1. triclinic Br2ClGa (P1): r2SCAN+D3(BJ) lowest zone-center optical phonon frequency (negative if imaginary) 72.14 cm^-1
2. tetragonal AsGa4N2P (I-42m): HISS (remark: without LO-TO splitting) ω_max(Γ) 548 cm^-1
3. Cd3Zn3S2Te4 (P3m1), +3.38% shear strain between [1-100] and [0001]: DFT (PBEsol) (remark: doubtful: the gap is so narrow that the bands may be crossed or inverted) theoretical Eg (direct) 0.029 eV
4. Hf4WCr (P4/mmm): r2SCAN meta-GGA enthalpy of formation 0.2 eV atom⁻¹
5. rhombohedral Ag2Cl6PbSn (R3): WC volume 27 Å³/atom
6. orthorhombic BaCaFeO5Sr (Imm2), at 4 GPa: PET-OMat-S (machine-learned potential) (remark: without LO-TO splitting) ω_max(Γ) 599 cm^-1
7. rhombohedral LaNaTe2 (R-3m): DFT (PBEsol) CBM effective mass 0.47 mₑ
8. Si5C4Ge (I-4m2): r2SCAN meta-GGA enthalpy of formation 0.0 eV atom⁻¹